First-principles data

intermetallic LuScTi4Co6 (space group I4/mmm, no. 139); MACE-MPA-0 (machine-learned potential); formation energy -0.37 eV per atom
tantalum hafnium vanadium nitride TaHfVN3 (space group P-6, no. 174); HSE06 (remark: doubtful: it includes the strain energy of another functional's geometry); formation energy -1.17 eV per atom
rubidium thallium indium selenide RbTl3In4Se4 (space group Cm, no. 8); HSE06; formation energy -0.53 eV per atom
GaInAsN (space group P3m1); PBEsol; formation energy 0.08 eV per atom